Calculated properties

Calculations on an O atom (bonded to 1 Ga and 2 Zn; to 1 In, 1 Ga and 2 Zn without the defect; 2.76 Å from the defect) at interstitial H (charge -1; as a hydroxyl; nearest metals Zn at 2.3 Å, Ga at 2.5 Å, Zn at 2.8 Å, Ga at 2.9 Å and Ga at 3.2 Å) in amorphous InGaZnO4 with HSE06 on r2SCAN geometries (remark: such values missed their lab check; a learned potential made the glass; it may ionize in a larger cell; metals trap two of the electrons, and in HSE06 such forms are almost never as stable as charge +1; includes a lasting rearrangement of the glass; the sign means little, as η is near 1) yield a ¹⁷O quadrupole coupling C_Q (eQV_zz/h) of 5.75 MHz.